{"compound": "Al4LiNi2", "space_group": "I41/amd", "method": "r²SCAN", "minimum over directions of the r2SCAN phonon-limited resistivity ρ at 300 K [μΩ·cm]": 6.69}
{"compound": "magnesium silver antimonide (MgAgSb)", "space_group": "F-43m", "method": "r²SCAN", "minimum over directions of the r2SCAN phonon-limited resistivity ρ at 300 K [μΩ·cm]": 33.03, "ratio of the largest to the smallest principal resistivity calculated with r2SCAN": 1, "phonon-limited resistivity at 77 K from the Ziman formula (r2SCAN) [μΩ·cm]": 6.63, "temperature coefficient of resistivity (TCR) due to electron-phonon scattering at 300 K, calculated with r2SCAN [% per K]": 0.35, "Drude mean free time of electrons at 300 K from the r2SCAN functional [fs]": 24.4, "Drude plasma frequency calculated with r2SCAN [eV]": 2.46}
{"compound": "H2ScSi2Y", "space_group": "Amm2", "method": "r²SCAN", "minimum over directions of the r2SCAN phonon-limited resistivity ρ at 300 K [μΩ·cm]": 13.86, "ratio of the largest to the smallest principal resistivity calculated with r2SCAN": 2.41, "phonon-limited resistivity at 77 K from the Ziman formula (r2SCAN) [μΩ·cm]": 2.37, "phonon-limited temperature coefficient of resistivity α (300 K) [% per K]": 0.439, "Drude mean free time of electrons at 300 K from the r2SCAN functional [fs]": 20.4, "Drude plasma frequency calculated with r2SCAN [eV]": 3.37}
{"compound": "BaHSn", "space_group": "Cmcm", "method": "r²SCAN", "minimum over directions of the r2SCAN phonon-limited resistivity ρ at 300 K [μΩ·cm]": 33.69}
{"compound": "Cu2HfSi2", "space_group": "I4/mmm", "method": "r²SCAN", "minimum over directions of the r2SCAN phonon-limited resistivity ρ at 300 K [μΩ·cm]": 24.01, "ratio of the largest to the smallest principal resistivity calculated with r2SCAN": 1.45, "phonon-limited resistivity at 77 K from the Ziman formula (r2SCAN) [μΩ·cm]": 4.39, "temperature coefficient of resistivity (TCR) due to electron-phonon scattering at 300 K, calculated with r2SCAN [% per K]": 0.372, "Drude mean free time of electrons at 300 K from the r2SCAN functional [fs]": 17.2, "Drude plasma frequency calculated with r2SCAN [eV]": 3.26}
{"compound": "MgNi2B2", "space_group": "I4/mmm", "method": "r²SCAN", "minimum over directions of the r2SCAN phonon-limited resistivity ρ at 300 K [μΩ·cm]": 12.90, "ratio of the largest to the smallest principal resistivity calculated with r2SCAN": 1.28, "ρph(77 K) from Ziman's resistivity formula [μΩ·cm]": 1.20, "temperature coefficient of resistivity (TCR) due to electron-phonon scattering at 300 K, calculated with r2SCAN [% per K]": 0.456, "Drude mean free time of electrons at 300 K from the r2SCAN functional [fs]": 10.8, "Drude plasma frequency calculated with r2SCAN [eV]": 5.47}
{"compound": "AlB2-type scandium diboride", "space_group": "P6/mmm", "method": "r²SCAN", "minimum over directions of the r2SCAN phonon-limited resistivity ρ at 300 K [μΩ·cm]": 8.42, "ratio of the largest to the smallest principal resistivity calculated with r2SCAN": 1.11, "phonon-limited resistivity at 77 K from the Ziman formula (r2SCAN) [μΩ·cm]": 0.22, "temperature coefficient of resistivity (TCR) due to electron-phonon scattering at 300 K, calculated with r2SCAN [% per K]": 0.56, "Drude mean free time of electrons at 300 K from the r2SCAN functional [fs]": 18.1, "Drude plasma frequency calculated with r2SCAN [eV]": 5.57}
{"compound": "inverse perovskite Ca3NTl", "method": "r²SCAN", "minimum over directions of the r2SCAN phonon-limited resistivity ρ at 300 K [μΩ·cm]": 33.14, "ratio of the largest to the smallest principal resistivity calculated with r2SCAN": 1, "ρph(77 K) from Ziman's resistivity formula [μΩ·cm]": 6.55, "temperature coefficient of resistivity (TCR) due to electron-phonon scattering at 300 K, calculated with r2SCAN [% per K]": 0.35, "Drude mean free time of electrons at 300 K from the r2SCAN functional [fs]": 10.3, "Drude plasma frequency calculated with r2SCAN [eV]": 3.78}
{"compound": "BaCaH6Rh2", "space_group": "Fm-3m", "method": "r²SCAN", "minimum over directions of the r2SCAN phonon-limited resistivity ρ at 300 K [μΩ·cm]": 5.58, "ratio of the largest to the smallest principal resistivity calculated with r2SCAN": 1, "phonon-limited resistivity at 77 K from the Ziman formula (r2SCAN) [μΩ·cm]": 0.26, "temperature coefficient of resistivity (TCR) due to electron-phonon scattering at 300 K, calculated with r2SCAN [% per K]": 0.754, "Drude mean free time of electrons at 300 K from the r2SCAN functional [fs]": 27.0, "Drude plasma frequency calculated with r2SCAN [eV]": 5.71}
{"compound": "Ca2H5NiRh", "space_group": "P4/mmm", "method": "r²SCAN", "minimum over directions of the r2SCAN phonon-limited resistivity ρ at 300 K [μΩ·cm]": 4.73, "ratio of the largest to the smallest principal resistivity calculated with r2SCAN": 1, "phonon-limited resistivity at 77 K from the Ziman formula (r2SCAN) [μΩ·cm]": 0.53, "temperature coefficient of resistivity (TCR) due to electron-phonon scattering at 300 K, calculated with r2SCAN [% per K]": 0.578, "Drude mean free time of electrons at 300 K from the r2SCAN functional [fs]": 35.8, "Drude plasma frequency calculated with r2SCAN [eV]": 5.38}
{"compound": "K7RbSnZn", "space_group": "P3m1", "method": "r²SCAN", "minimum over directions of the r2SCAN phonon-limited resistivity ρ at 300 K [μΩ·cm]": 4.82, "ratio of the largest to the smallest principal resistivity calculated with r2SCAN": 30.43, "phonon-limited resistivity at 77 K from the Ziman formula (r2SCAN) [μΩ·cm]": 1.59, "temperature coefficient of resistivity (TCR) due to electron-phonon scattering at 300 K, calculated with r2SCAN [% per K]": 0.341, "Drude mean free time of electrons at 300 K from the r2SCAN functional [fs]": 70.5, "Drude plasma frequency calculated with r2SCAN [eV]": 3.12}
{"compound": "CsIr2P2", "space_group": "I4/mmm", "method": "r²SCAN", "minimum over directions of the r2SCAN phonon-limited resistivity ρ at 300 K [μΩ·cm]": 15.17, "ratio of the largest to the smallest principal resistivity calculated with r2SCAN": 8.59, "phonon-limited resistivity at 77 K from the Ziman formula (r2SCAN) [μΩ·cm]": 2.96, "temperature coefficient of resistivity (TCR) due to electron-phonon scattering at 300 K, calculated with r2SCAN [% per K]": 0.39, "Drude mean free time of electrons at 300 K from the r2SCAN functional [fs]": 19.5, "Drude plasma frequency calculated with r2SCAN [eV]": 3.42}
{"compound": "InLiMg4", "space_group": "Amm2", "method": "r²SCAN", "minimum over directions of the r2SCAN phonon-limited resistivity ρ at 300 K [μΩ·cm]": 6.52, "ratio of the largest to the smallest principal resistivity calculated with r2SCAN": 1.43, "phonon-limited resistivity at 77 K from the Ziman formula (r2SCAN) [μΩ·cm]": 1.19, "temperature coefficient of resistivity (TCR) due to electron-phonon scattering at 300 K, calculated with r2SCAN [% per K]": 0.37, "Drude mean free time of electrons at 300 K from the r2SCAN functional [fs]": 15.1, "Drude plasma frequency calculated with r2SCAN [eV]": 6.55}
{"compound": "osmium monosilicide (OsSi)", "space_group": "Pm-3m", "method": "r²SCAN", "minimum over directions of the r2SCAN phonon-limited resistivity ρ at 300 K [μΩ·cm]": 4.63, "ratio of the largest to the smallest principal resistivity calculated with r2SCAN": 1, "ρph(77 K) from Ziman's resistivity formula [μΩ·cm]": 0.75, "temperature coefficient of resistivity (TCR) due to electron-phonon scattering at 300 K, calculated with r2SCAN [% per K]": 0.37, "Drude mean free time of electrons at 300 K from the r2SCAN functional [fs]": 27.3, "Drude plasma frequency calculated with r2SCAN [eV]": 6.22}
{"compound": "Li2MgAu3", "space_group": "P4/mmm", "method": "r²SCAN", "minimum over directions of the r2SCAN phonon-limited resistivity ρ at 300 K [μΩ·cm]": 6.87, "ratio of the largest to the smallest principal resistivity calculated with r2SCAN": 1.14, "phonon-limited resistivity at 77 K from the Ziman formula (r2SCAN) [μΩ·cm]": 1.60, "temperature coefficient of resistivity (TCR) due to electron-phonon scattering at 300 K, calculated with r2SCAN [% per K]": 0.35, "Drude transport lifetime τtr at T = 300 K [fs]": 10.0, "Drude plasma frequency calculated with r2SCAN [eV]": 8.11}
{"compound": "BeLaSi3Th", "space_group": "Imm2", "method": "r²SCAN", "minimum over directions of the r2SCAN phonon-limited resistivity ρ at 300 K [μΩ·cm]": 12.21, "ratio of the largest to the smallest principal resistivity calculated with r2SCAN": 2.04, "phonon-limited resistivity at 77 K from the Ziman formula (r2SCAN) [μΩ·cm]": 2.09, "phonon-limited temperature coefficient of resistivity α (300 K) [% per K]": 0.40, "Drude mean free time of electrons at 300 K from the r2SCAN functional [fs]": 17.5, "Drude plasma frequency calculated with r2SCAN [eV]": 3.94}
{"compound": "Hf2Zn", "space_group": "I4/mmm", "method": "r²SCAN", "minimum over directions of the r2SCAN phonon-limited resistivity ρ at 300 K [μΩ·cm]": 26.26, "ratio of the largest to the smallest principal resistivity calculated with r2SCAN": 1.82, "phonon-limited resistivity at 77 K from the Ziman formula (r2SCAN) [μΩ·cm]": 5.84, "temperature coefficient of resistivity (TCR) due to electron-phonon scattering at 300 K, calculated with r2SCAN [% per K]": 0.35, "Drude mean free time of electrons at 300 K from the r2SCAN functional [fs]": 8.4, "Drude plasma frequency calculated with r2SCAN [eV]": 4.33}
{"compound": "rock-salt thorium nitride", "space_group": "Fm-3m", "method": "r²SCAN", "minimum over directions of the r2SCAN phonon-limited resistivity ρ at 300 K [μΩ·cm]": 21.23}
{"compound": "lithium monoboride (LiB)", "space_group": "R-3m", "method": "r²SCAN", "minimum over directions of the r2SCAN phonon-limited resistivity ρ at 300 K [μΩ·cm]": 17.21, "ratio of the largest to the smallest principal resistivity calculated with r2SCAN": 3.64, "ρph(77 K) from Ziman's resistivity formula [μΩ·cm]": 2.77, "temperature coefficient of resistivity (TCR) due to electron-phonon scattering at 300 K, calculated with r2SCAN [% per K]": 0.49, "Drude mean free time of electrons at 300 K from the r2SCAN functional [fs]": 10.8, "Drude plasma frequency calculated with r2SCAN [eV]": 4.47}
{"compound": "Ca4Li3N4Rh", "space_group": "Cmmm", "method": "r²SCAN", "minimum over directions of the r2SCAN phonon-limited resistivity ρ at 300 K [μΩ·cm]": 4.26, "ratio of the largest to the smallest principal resistivity calculated with r2SCAN": 88.17, "phonon-limited resistivity at 77 K from the Ziman formula (r2SCAN) [μΩ·cm]": 1.02, "phonon-limited temperature coefficient of resistivity α (300 K) [% per K]": 0.471, "Drude mean free time of electrons at 300 K from the r2SCAN functional [fs]": 45.1, "Drude plasma frequency calculated with r2SCAN [eV]": 2.97}
{"compound": "CaPd2Si2", "space_group": "I4/mmm", "method": "r²SCAN", "minimum over directions of the r2SCAN phonon-limited resistivity ρ at 300 K [μΩ·cm]": 15.09, "ratio of the largest to the smallest principal resistivity calculated with r2SCAN": 1.35, "phonon-limited resistivity at 77 K from the Ziman formula (r2SCAN) [μΩ·cm]": 2.82, "temperature coefficient of resistivity (TCR) due to electron-phonon scattering at 300 K, calculated with r2SCAN [% per K]": 0.373, "Drude mean free time of electrons at 300 K from the r2SCAN functional [fs]": 9.4, "Drude plasma frequency calculated with r2SCAN [eV]": 5.33}
{"compound": "Sc3B4S", "space_group": "P-6m2", "method": "r²SCAN", "minimum over directions of the r2SCAN phonon-limited resistivity ρ at 300 K [μΩ·cm]": 13.69, "ratio of the largest to the smallest principal resistivity calculated with r2SCAN": 2.24, "phonon-limited resistivity at 77 K from the Ziman formula (r2SCAN) [μΩ·cm]": 0.54, "phonon-limited temperature coefficient of resistivity α (300 K) [% per K]": 0.52, "Drude mean free time of electrons at 300 K from the r2SCAN functional [fs]": 17.0, "Drude plasma frequency calculated with r2SCAN [eV]": 4.15}
{"compound": "HLiPt", "space_group": "P4/mmm", "method": "r²SCAN", "minimum over directions of the r2SCAN phonon-limited resistivity ρ at 300 K [μΩ·cm]": 1.78, "ratio of the largest to the smallest principal resistivity calculated with r2SCAN": 1.92, "phonon-limited resistivity at 77 K from the Ziman formula (r2SCAN) [μΩ·cm]": 0.36, "temperature coefficient of resistivity (TCR) due to electron-phonon scattering at 300 K, calculated with r2SCAN [% per K]": 0.528, "Drude mean free time of electrons at 300 K from the r2SCAN functional [fs]": 23.7, "Drude plasma frequency calculated with r2SCAN [eV]": 8.88}
{"compound": "CaGeRu", "space_group": "P4/nmm", "method": "r²SCAN", "minimum over directions of the r2SCAN phonon-limited resistivity ρ at 300 K [μΩ·cm]": 34.83, "ratio of the largest to the smallest principal resistivity calculated with r2SCAN": 5.49, "phonon-limited resistivity at 77 K from the Ziman formula (r2SCAN) [μΩ·cm]": 7.61, "temperature coefficient of resistivity (TCR) due to electron-phonon scattering at 300 K, calculated with r2SCAN [% per K]": 0.36, "Drude mean free time of electrons at 300 K from the r2SCAN functional [fs]": 21.4, "Drude plasma frequency calculated with r2SCAN [eV]": 2.19}